compound  symmetry  case  functional  distance from Mg to In (the 2nd to 4th nearest In) [Å]  stretching force constant between Mg and In (the 2nd to 4th nearest In) [eV/Å²]
bixbyite In2O3  Ia-3  interstitial Mg, charge +2  DFT-PBEsol  2.67  5.4